Calculated properties

With DFT-r2SCAN, we obtain for N2 Na1 Nb1 (space group No. 166) a mass density of 5.02 g/cm3 and an E$_{coh}$ per atom of 5.26 eV per atom. Calculations on Bi1 Na1 O6 Ti2 (space group No. 38) with DFT-r2SCAN yield a mass density of 5.89 g/cm3 and an E$_{coh}$ per atom of 5.63 eV per atom. As measured, Na0.5Bi0.5TiO3 (alloy, rhombohedral perovskite, R3c) has a density of 6.01 g/cm³ (ceramic, X-ray density, powder XRD Rietveld). With r²SCAN+rVV10, we obtain for La4Te3 (space group I-43d) a mass density of 7.06 g/cm3, an E$_{compound}$ − E$_{competing}$ phases of 31 meV per atom, an E$_{coh}$ per atom of 5.04 eV per atom and an electronic density of states at the Fermi level N(E$_F$) of 0.33 per eV per atom. Calculations on Al1 Na1 Se2 (space group No. 15) with r²SCAN+rVV10 yield a mass density of 3.53 g/cm3, an E$_{compound}$ − E$_{competing}$ phases of -56 meV per atom and an E$_{coh}$ per atom of 3.78 eV per atom. Calculations on MgCrO4 (space group Cmcm) with r²SCAN+U yield a mass density of 3.22 g/cm3 and an E$_{compound}$ − E$_{competing}$ phases of -82 meV per atom. With DFT-r2SCAN, we obtain for FeRh3 (space group Pm-3m) a mass density of 11.24 g/cm3, an E$_{compound}$ − E$_{competing}$ phases of 17 meV per atom and an electronic density of states at the Fermi level N(E$_F$) of 0.87 per eV per atom. Calculations on TaPt3 (space group Pm-3m) with DFT-r2SCAN yield a mass density of 20.34 g/cm3, an E$_{compound}$ − E$_{competing}$ phases of 200 meV per atom, an E$_{coh}$ per atom of 6.78 eV per atom and an electronic density of states at the Fermi level N(E$_F$) of 1.31 per eV per atom. Calculations on Bi2 Hf5 O48 Ti17 (space group No. 3) with DFT-HSE06 yield a mass density of 6.13 g/cm3 and an E$_{compound}$ − E$_{competing}$ phases of 54 meV per atom.